DFT results

cubic InCuLi2 in Fm-3m by DFT-PBE -> formation energy -0.13 eV atom⁻¹
AlWN2 in P-6m2 by PET-OMAD-S (machine-learned potential) -> formation energy -0.57 eV atom⁻¹
trigonal ordered WS1.25Se0.75 in P3m1 by optB88-vdW (remark: doubtful: it includes the strain energy of another functional's geometry) -> formation energy -0.82 eV atom⁻¹
hexagonal TiTaN2 in P-6 by MACE-MPA-0 (machine-learned potential) -> formation energy -1.25 eV atom⁻¹
trigonal ordered MoS1.5Se0.25Te0.25 in P3m1 by DFT (LDA) (remark: doubtful: it includes the strain energy of another functional's geometry) -> formation energy -0.91 eV atom⁻¹
LaBiSc2O6 in P-3m1 by DFT (LDA) -> formation energy -3.18 eV atom⁻¹
ScGaN2 in P3m1 by DFT-PBEsol -> formation energy -1.11 eV atom⁻¹
Hf2GeSiO8 in Cmmm by DFT-PBE -> formation energy -2.72 eV atom⁻¹
InSe in P63mc by DFT (LDA) (remark: doubtful: it includes the strain energy of another functional's geometry) -> formation energy -0.26 eV atom⁻¹; vs experiment: InSe (phase not stated): formation enthalpy -118 kJ/mol (powder, 298.15 K, uncertainty 13 kJ/mol, auxiliary data not documented, oxygen combustion calorimetry)
rhombohedral AgSbTe2 (silver antimony telluride) in R3m by PET-OMat-S (machine-learned potential) -> formation energy 0.01 eV atom⁻¹; vs experiment: AgSbTe2 (Fm-3m): formation enthalpy -44.5 kJ/mol (298 K, EMF)
monoclinic FeCoNb2S2 in Pm by DFT-PBE -> formation energy -0.42 eV atom⁻¹
cubic GaOsCa2O6 in Fm-3m by DFT-PBEsol (remark: not the ground state) -> formation energy -2.02 eV atom⁻¹
Li2MnSbO4 in Pmn21 by PBE+U -> formation energy -1.98 eV atom⁻¹
cubic Cu2Co in Fm-3m by DFT-PBEsol -> formation energy 0.74 eV atom⁻¹
monoclinic Al2B4N5Sb in Cm by PET-MAD-S 1.6 (machine-learned potential) (remark: doubtful: it includes the strain energy of another functional's geometry) -> formation energy -0.50 eV atom⁻¹
orthorhombic Ta3CB2 in Amm2 by DFT-PBEsol -> formation energy -0.38 eV atom⁻¹